DFT results

compound  space group  theory  density of electronic states g(E) within roughly 0.2 eV on either side of the Fermi level [states/eV per atom]
NiV8  I4/mmm  hybrid DFT (HSE06)  0.654